Simulation summary

When KTl2PdCl5 [P4/mmm] is calculated with r2SCAN+rVV10, the crystal density is 4.73 g/cm^3, the E_hull (compound itself excluded from the hull) is 47 meV per atom and the crystal binding energy relative to isolated atoms is 3.12 eV/atom.
When Ac2NiVO6 [No. 12] is calculated with r2SCAN+U, the computed direct band gap is 0.85 eV.
When Sr6Lu17AgO32 [Pm] is calculated with PBE0, the V/N is 14 Å³ per atom.
We ran DFT-r2SCAN on Na2FeO4 [No. 63] and found that its maximum local magnetic moment is 1.26 μ_B, its net magnetization is 0.00 T and its energy by which FM order is favored over the best competing order is -7 meV per magnetic atom.